Simulation summary

| Crystal | Space group | System | experimental value | Functional | Remark | Result |
|---|---|---|---|---|---|---|
| ZrPI | P3m1 | - | - | PBE+D3(BJ) | - | hole mass (harmonic mean over directions) 1.063 m_e; shear modulus (Hill average) 24.40 GPa; Young's modulus (Hill average) 58.81 GPa; elastic constant C11 95.34 GPa; elastic constant C12 20.95 GPa |
| V$_{2}$TaNbO$_{8}$ | Imm2 | - | - | LAK | - | largest spin moment on one atom 1.779 μB |
| NbVO$_{5}$(100) surface | Pmn2$_{1}$ | film thickness 9.3 Å | - | PBE | - | calculated smallest direct gap 1.768 eV |
| In$_{3}$Ga$_{3}$As$_{5}$Sb | P3m1 | neutral Sb-on-Ga antisite defect (site 1 of 3), 48-atom simulation cell, with respect to the elemental phases | - | r2SCAN | doubtful | formation energy 1.91 eV |
| ordered RuP$_{0.5}$Sb$_{0.5}$(100) surface | Pmn2$_{1}$ | film thickness 9.4 Å | - | PBE | - | work function 4.69 eV |
| ordered Ga$_{0.5}$Al$_{1.5}$S$_{3}$(010) surface | Cm | film thickness 3.6 Å | - | PBEsol | - | surface energy 0.48 J/m² |
| Ti$_{2}$WSi$_{3}$Ge$_{3}$ | C2 | - | - | r2SCAN | - | volume 14.6 Å³ per atom |
| IrPd$_{2}$NiGe$_{2}$(010) surface | P2$_{1}$/m | film thickness 7.5 Å | - | PBE | - | work function 4.78 eV |
| BaSrTi$_{2}$O$_{6}$ | I4mm | - | Ba0.5Sr0.5TiO3 (alloy, Pm-3m): electronic permittivity 5.43 (298 K, square of refractive index, film deposited at 25% OMR, refractive index squared), refractive index 2.37 (film, at 600 nm, 298 K) | PBEsol | - | mean electronic relative permittivity 6.252; long-wavelength refractive index (mean over directions) 2.501 |
| Mg$_{3}$ZnGe$_{4}$O$_{12}$ | C2 | - | - | PBE | - | mean electron effective mass 0.32 electron masses |
| Cd3MgS2Se2 | Cmm2 | neutral Cd vacancy (site 2 of 2), 32-atom cell | - | r2SCAN | - | net spin moment of the cell 1.925 μB; largest spin moment on one atom 0.330 μB |
| CdB$_{4}$Sn | Pmmm | neutral Sn-on-Cd antisite defect, supercell size: 24 atoms | - | PBEsol | - | density of states within about 0.4 eV of the Fermi level 0.271 states/eV per atom |
| NiFe | - | (101) film, about 10 Å thick, with Mn for the outermost Fe | - | PBE | - | net magnetic moment 1.82 μB per atom |
| In$_{2}$Ga$_{2}$AlP$_{5}$ | Cm | - | - | PBE | - | lattice constant a 6.959 Å; lattice constant b 4.018 Å; lattice constant c 16.63 Å |
| PbSn$_{4}$Se$_{5}$(100) surface | I4/mmm | film thickness 6.3 Å | - | PBEsol | - | mean distance to the nearest neighbour 2.837 Å; distance between the film's outermost nuclei 4.150 Å; shortest distance between two atoms 2.703 Å |
| Zr$_{2}$CN(110) surface | P4/mmm | film thickness 6.9 Å | - | LDA | doubtful: it includes the strain energy of another functional's geometry | surface energy 1.83 J/m² |
| NbH(001) surface | I4/mmm | film thickness 7.9 Å | - | LDA | - | calculated band gap 0.00 eV |
| ordered W$_{0.5}$Mo$_{0.5}$S$_{2}$ | R3m | neutral Mo vacancy, 24-atom simulation cell, with respect to the elemental phases | - | PET-OMat-S+D3(BJ) (machine-learned potential) | - | formation energy 6.60 eV |
| PbMgSe2 | R-3m | - | - | r2SCAN | - | volume 24.9 Å³ per atom |
| WSSe | R3m | sheet, 1 layer | - | LDA | doubtful | electron affinity 3.55 eV |
| ilmenite ZnSnO$_{3}$(0001) surface | - | film thickness 4.8 Å | - | PBEsol | - | ionization potential 6.95 eV |
| InSb | - | (100)-oriented film, t ≈ 14 Å, outermost Sb atoms replaced with P | - | PBEsol | - | mean distance to the nearest neighbour 2.817 Å; height between the outermost atoms 10.71 Å; distance from a replaced site to the nearest atom of the rest of the film 2.651 Å |
| alpha-MoO$_{3}$ | Pnma | freestanding sheet, layer count 1 | - | GLLB-SC | - | hole mass (harmonic mean over directions) 1.355 m_e |
| ordered PdGe$_{0.25}$Si$_{0.75}$ | R3 | substitutional As impurity at the Ge site, 1 in every 4 substituted | - | PBE | - | lattice constant a 6.863 Å; lattice constant c 8.836 Å; mean distance from the doped site to its 13 nearest neighbours 2.867 Å; change in volume per atom 0.303 % |
| wurtzite ZnS(11$\bar{2}$0) surface | - | film thickness 7.7 Å | ZnS (phase not stated): electron affinity 3.9 eV (300 K) | PBE | - | electron affinity 3.57 eV |
| WReSe$_{4}$ | Cm | freestanding sheet, 3L | - | PBE+rVV10L | - | calculated band gap 0.00 eV |
| ilmenite-type MgSnO3 | R-3 | (0001) surface, 4.7 Å film | - | PBEsol | - | surface energy 0.94 J/m² |
| HfNb$_{2}$Zr$_{3}$C$_{3}$N$_{3}$ | P31m | - | - | SevenNet-l3i5 (machine-learned potential) | - | bulk modulus 273 GPa |
| In$_{2}$AlP$_{2}$As | P3m1 | - | - | PBE0@PBE | - | calculated smallest direct gap 2.171 eV |
| TlBi(110) surface | F$\bar{4}$3m | film thickness 12.4 Å | - | PBE | - | mean distance to the nearest neighbour 3.006 Å; distance between the film's outermost nuclei 10.53 Å; shortest distance between two atoms 2.991 Å |
| TiPtSe$_{2}$Te$_{2}$ | - | substitutional Bi impurity at the Te site (next to 3 Ti) in a sheet, 1 in every 8 substituted | - | PBEsol | - | substitution energy 0.87 eV |
| Hg$_{2}$ZnTe$_{3}$ | C2 | neutral O interstitial, supercell size: 24 atoms | - | r²SCANh | - | calculated widest gap near the Fermi level 1.277 eV; calculated gap between filled and empty levels 1.277 eV |